First-principles data

r2SCAN+rVV10 predicts that a parallel-plate capacitor of wurtzite-type Al0.67Sc0.33N(0001) with both Al(111) plates grounded (8 cation planes thick, ordered alloy with zigzag chains of the rarer cation, fcc Al strained to fit the film, abrupt single-domain model, with 1/3 H added for each outermost cation at its top interface, polarized away from the top interface, at the interface that the polarization points away from) (remark: not checked against measurements; an electrode reconstructed) has a maximum vertical offset Δz of the film's N from its outermost cations (positive toward the electrode) of 0.57 Å.